DFT results

At the r2SCAN+rVV10 level, InCp adsorbed on bare bixbyite In2O3(111) (coverage 0.56 per nm², intact) (remark: partly dissociated, with a bond stretched by over 18%; electrons probably enter the slab's conduction band, so it's sensitive to the cell and method; a lower structure may have been missed) shows a shortest adsorbate In–surface In bond length of 2.81 Å, a shortest In(adsorbate)-O(surface) bond length of 2.15 Å, a largest adsorption-induced change in In-C bond length of 0.682 Å and a largest change in d(C–C) from the free to the adsorbed molecule of 0.048 Å.